Cu<sub>4</sub>TiS<sub>4</sub> in I-42m, n-type carriers; HSE06 + SOC; thermopower S with 1e+18 carriers/cm³ at 900 K: -762 uV/K; thermopower S with 1e+19 carriers/cm³ at 900 K: -563 uV/K; thermopower S with 1e+20 carriers/cm³ at 900 K: -367 uV/K; thermopower S with 1e+21 carriers/cm³ at 900 K: -184 uV/K